Computed values

BiTeF [P6₃mc, #186]
functional: r2SCAN+D3(BJ)-ATM
mean atomic volume: 27.1 Å³/atom